crystal & symmetry & functional & result \\
\hline
orthorhombic Ni6 Rb3 S8 & Amm2, no. 38 & r2SCAN+rVV10 & density ρ 3.74 g cm⁻³; decomposition energy ΔE$_{d}$ (compound minus competing phases) 39 meV per atom; E$_{coh}$ per atom 4.09 eV per atom; DOS(E$_{F}$) 0.53 per eV per atom \\
Y8P3I8 & P2/m & r2SCAN+rVV10 & density ρ 5.00 g cm⁻³; decomposition energy ΔE$_{d}$ (compound minus competing phases) 27 meV per atom; E$_{coh}$ per atom 4.61 eV per atom; DOS(E$_{F}$) 0.25 per eV per atom \\
trigonal ordered Cs$_{0.5}$Li$_{1.5}$CdSe$_{2}$ & P-3m1, no. 164 & DFT (r2SCAN) & density ρ 4.59 g cm⁻³; decomposition energy ΔE$_{d}$ (compound minus competing phases) 47 meV per atom; E$_{coh}$ per atom 2.93 eV per atom \\
tetragonal F1 Li1 Ra1 Se1 & P4/nmm, no. 129 & r2SCAN+rVV10 & density ρ 6.09 g cm⁻³; decomposition energy ΔE$_{d}$ (compound minus competing phases) 39 meV per atom; E$_{coh}$ per atom 4.41 eV per atom \\